Within DFT (PBEsol), monoclinic Zn$_2$Cs$_2$AsP in C2/m, No. 12 is found to have a bulk modulus K of 36 GPa.